Simulation summary

According to GFN1-xTB (tight binding), TiS3 (Cmcm, No. 63) (+1.5% biaxial strain in the (010) plane) (remark: doubtful: it relaxed to a cell whose proportions differ from the given one's by over 8%) has a minimum optical phonon frequency ω_min at the Γ point (imaginary modes negative) of 99.90 cm-1.

At the BLYP level, CaIn4Bi2 (C2/m, No. 12) (remark: doubtful: it includes the strain energy of another functional's geometry) shows an E_f of -0.08 eV per atom.